Calculated properties

compound  space group  system  theory  remark  result
HfNi₂Si₂  #129  -  PET-OMat-S (machine-learned potential)  without LO-TO splitting  highest zone-center phonon 446 cm⁻¹
AlGa₂Se₃  #2  -  HSE06+D3(BJ)  -  hole mass (harmonic mean over directions) 0.325 m_e; shear modulus (Hill average) 22.49 GPa; Young's modulus (Hill average) 56.02 GPa; highest zone-centre vibration of the computed cell 406.0 cm⁻¹; energy of mixing from GaSe and AlSe in the R-3m structure -10.78 meV/atom; Poisson's ratio (Hill average) 0.245
TiIrCoAl  P4mm  neutral Co vacancy, 32-atom cell  r²SCAN  doubtful: the cells may be in different spin or electronic states, so their differences needn't come from the stated change  density of states within about 0.4 eV of the Fermi level 0.408 states/eV per atom; net spin moment of the cell 5.433 μB
Hf₄GaAsN₂  #187  -  r²SCAN+SOC  doubtful: it includes the strain energy of another functional's geometry  formation energy -1.3 eV per atom